Compound	Space group	Theory	Density of states N(E) averaged over approximately EF ± 0.4 eV [states/eV per atom]
Ba2La4As3N2	I4/mmm	r²SCAN+SOC	0.255
strontium silver germanide (SrAg4Ge2)	P2/m	HSE	0.281